DFT results

r2SCAN meta-GGA gives Hf2NbRh6Zn3 (Immm) a maximum first-shell Rh–neighbour separation r_max of 3.178 Å.

r2SCAN meta-GGA gives ZrRhNiCu (Pmmm) (+1.5% uniaxial strain parallel to [001]) a maximum first-shell Rh–neighbour separation r_max of 2.803 Å and an average transverse strain of -0.457 %.

r2SCAN meta-GGA gives Ru2RhNiAl4 (Pmm2) (-1% uniaxial strain parallel to [100]) a maximum first-shell Rh–neighbour separation r_max of 2.981 Å and an average transverse strain of 0.272 %.

r2SCAN meta-GGA gives TiRhCu (C2/c) ((010) biaxial strain, ε = +1.5%) a maximum first-shell Rh–neighbour separation r_max of 3.040 Å and a strain along the (010) plane normal of -1.150 %.

r2SCAN meta-GGA predicts that Ba4RhAsBrCl (P2/m) (-1% uniaxial strain parallel to [010]) has a maximum first-shell Rh–neighbour separation r_max of 3.113 Å and an average transverse strain of 0.308 %.

r2SCAN meta-GGA gives ReRh2 (Cmcm) (at a pressure of 5 GPa) a maximum first-shell Rh–neighbour separation r_max of 2.750 Å and a volume change of -1.435 %.

r2SCAN meta-GGA predicts that WRh (Pmma) ((010) biaxial strain, ε = +1.2%) has a maximum first-shell Rh–neighbour separation r_max of 2.809 Å and a strain along the (010) plane normal of -0.610 %.